Computed values

Within r²SCAN, Sr2PtCu3As4 in P-4m2 is found to have a CIE 1976 lightness of 65, a CIELAB a* of 9, a color parameter b* of 0.00 and a CIELAB chroma C* of 9.
La5Ni6Al11 in Cmmm was studied in r²SCAN, where its CIE 1976 lightness equals 80, its CIELAB a* equals -1, its color parameter b* equals 1 and its CIELAB chroma C* equals 1.
Ti2TaB4 in Immm was studied in r²SCAN, where its CIE 1976 lightness equals 76, its CIELAB a* equals 2, its color parameter b* equals 2 and its CIELAB chroma C* equals 3.
Within r²SCAN, VAuGa in P4/nmm is found to have a CIE 1976 lightness of 78, a CIELAB a* of 0.00, a color parameter b* of -2 and a CIELAB chroma C* of 2.
Sr8Mg in I4/mmm was studied in r²SCAN, where its CIE 1976 lightness equals 87, its CIELAB a* equals -4, its color parameter b* equals 11 and its CIELAB chroma C* equals 12.
LaYCu2 in Amm2 was studied in r²SCAN, where its CIE 1976 lightness equals 78, its CIELAB a* equals 2, its color parameter b* equals 8 and its CIELAB chroma C* equals 9.
Within r²SCAN, TiRu4Si3 in Pmmm is found to have a CIE 1976 lightness of 75, a CIELAB a* of 0.00, a color parameter b* of -1 and a CIELAB chroma C* of 1.
Within r²SCAN, Tc2N in P63/mmc is found to have a CIE 1976 lightness of 80, a CIELAB a* of -1, a color parameter b* of -3 and a CIELAB chroma C* of 4.
Within r²SCAN, TaAu3 in P-6m2 is found to have a CIE 1976 lightness of 85, a CIELAB a* of -1, a color parameter b* of 11 and a CIELAB chroma C* of 11.
ScTiNiSi2 in C2/m was studied in r²SCAN, where its CIE 1976 lightness equals 76, its CIELAB a* equals -1, its color parameter b* equals 5 and its CIELAB chroma C* equals 5.
Hf4SnS8 in R-3m was studied in r²SCAN, where its CIE 1976 lightness equals 55, its CIELAB a* equals 1, its color parameter b* equals -16 and its CIELAB chroma C* equals 16.
ScCoGa4 in Cmcm was studied in r²SCAN, where its CIE 1976 lightness equals 81, its CIELAB a* equals 0.00, its color parameter b* equals -1 and its CIELAB chroma C* equals 1.
Within r²SCAN, La3Rh4Zn4 in Immm is found to have a CIE 1976 lightness of 82, a CIELAB a* of 0.00, a color parameter b* of 2 and a CIELAB chroma C* of 2.
Cu3Au2Si in Cm was studied in r²SCAN, where its CIE 1976 lightness equals 83, its CIELAB a* equals 3, its color parameter b* equals 5 and its CIELAB chroma C* equals 6.
CaHfZr2N4 in Imma was studied in r²SCAN, where its CIE 1976 lightness equals 70, its CIELAB a* equals 29, its color parameter b* equals 53 and its CIELAB chroma C* equals 61.
Pd5Au6Bi in Immm was studied in r²SCAN, where its CIE 1976 lightness equals 82, its CIELAB a* equals 1, its color parameter b* equals 6 and its CIELAB chroma C* equals 6.